Calculated properties

We ran DFT-r2SCAN on LiYAs2O7 (C2) and found that its atomic volume is 13.7 Å3/atom.

When Zr3MnIr2 (Cmmm) is calculated with DFT-r2SCAN, the magnetic moment is 0.42 μ_B/atom.

When Sr2Al2SiO7 (P21) is calculated with DFT-HSE06, the calculated bandgap is 5.98 eV. Measurements on Sr2Al2SiO7 (tetragonal, P-421m) find an optical gap of 5.72 eV (powder, host absorption edge, undoped, diffuse reflectance).

When KEu4F10 (I4/m) is calculated with DFT-HSE06, the calculated bandgap is 0.00 eV.

When RbMnSbSe3 (Cmc21) is calculated with r²SCAN+rVV10, the Mn-site μ_spin magnitude (incl. SOC) is 4.19 μB.

When C19H13ClN2O2 (P-1) is calculated with r²SCAN + spin-orbit coupling, the SOC-induced valence-band spin splitting is 0.00 meV, the k-linear spin-splitting coefficient of the valence band is 0.00 eV Å, the spin splitting of the conduction band is 0.00 meV and the SOC-induced spin-splitting parameter α (conduction band) is 0.00 eV Å.

When K2CoBr2F2 (C2/m) is calculated with r²SCAN+U, the nearest-neighbour bond length d(Co–F) is 1.92 Å, the nearest-neighbour bond length d(K–F) is 2.57 Å and the nearest-neighbour bond length d(Co–Br) is 2.73 Å.

We ran DFT-r2SCAN on RbRuF6 (R-3m) and found that its distance to the convex hull is 0.0 meV per atom, its cohesive energy is 3.93 eV atom⁻¹ and its density ρ is 3.85 g/cm3.

We ran r²SCAN+U on LaMnPoO6 (C2/c) and found that its ΔE to next VB (same spin) is 0.05 eV.

When Sr5MgZn4 (P4/mmm) is calculated with DFT-r2SCAN, the formation energy per atom is -0.14 eV atom⁻¹.

When Zr3CoNiIrAl3 (P-6) is calculated with DFT-r2SCAN, the magnetic moment is 0.07 μ_B/atom.

We ran DFT-r2SCAN on Fe2CuAl3 (P4/mmm) and found that its d ln μ/d ln V of the magnetic moment μ is 2.72 and its hydrostatic bulk modulus is 127 GPa.

When SrPbTi2O6 (Amm2) is calculated with DFT-r2SCAN, the atomic volume is 12.4 Å3/atom.

When Rb3MoO3F3 (R3) is calculated with DFT-HSE06, the calculated bandgap is 5.57 eV.

We ran r²SCAN+rVV10 on Rb2MgHf2Se6 (C2/m) and found that its rubidium electric field gradient (Vzz) is -6.05 ×10²¹ V/m², its EFG asymmetry parameter η at the Rb site is 0.09, its magnitude of CQ(Rb) is 19.5 MHz, its Rb NQR frequency ν_NQR (highest line) is 9.78 MHz, its magnesium electric field gradient (Vzz) is -0.139 ×10²¹ V/m² and its EFG asymmetry parameter η at the Mg site is 0.42.

When Y4CuTe3 (Cmmm) is calculated with r²SCAN+rVV10, the 400–700 nm absorption cross section per volume of a sphere in water in the small-particle limit is 16 μm²/μm³ and the 700–1350 nm absorption cross section per volume of a sphere in water in the small-particle limit is 13 μm²/μm³.